Q: What does ωB97M-V/C-PCM//B3LYP-D4 give for the breaking of the Si-N bond by OH⁻(aq) in SiN_x modeled as the cluster SiF3-NHSiH3 (plus 4 explicit H2O, etchant conc. 1 M, proceeding associatively) (remark: this method missed its lab check; the vibrations don't confirm a saddle)?
A: The first transition-state free energy with respect to infinitely separated reactants (silicon–oxygen bond formation and hydrogen transfer, 25 °C) is 22.5 kJ mol⁻¹.

Q: What does ωB97M-V/C-PCM//B3LYP-D4 give for Si-P bond breaking in the cluster SiF3-PH2, modelling phosphorus-doped silicon, by HF2⁻ in aqueous solution (plus 3 explicit H2O, etchant conc. 1 M, proceeding associatively) (remark: this method missed its lab check; no saddle was found, so a constrained structure stands in for it; in ωB97M-V/SMD it lies below a neighboring minimum, so is no barrier from that side)?
A: The Gibbs free energy of the first transition state (Si-F bond formation) relative to the separated reactants at 25 °C is 36.1 kJ mol⁻¹.

Q: What does LC-ωPBE-D3(BJ)/SMD//B3LYP-D4 give for the attack of aqueous F⁻, accompanied by NH4⁺, on SiGe (modeled by the SiH(GeH3)(OH)-GeH3 cluster) with rupture of the Si–Ge bond (microsolvated by 3 additional H2O, c(preassociated etchant) = 1 mol/L, associative path) (remark: this method missed its lab check; no saddle was found, so a constrained structure stands in for it)?
A: The Gibbs free energy of the first transition state (Si-F bond formation) relative to the separated reactants at 25 °C is 36.6 kJ mol⁻¹.

Task: estimate the ωB97M-V/C-PCM//B3LYP-D4 result for Si–H bond scission by F⁻(aq) in the silicon model cluster SiH(SiH3)F–H (plus 3 explicit H2O, etchant conc. 1 M, proceeding associatively) (remark: this method missed its lab check; no saddle was found, so a constrained structure stands in for it).
Answer: Gibbs free energy of the first transition state (Si-F bond formation) relative to the separated reactants at 25 °C 35.2 kJ mol⁻¹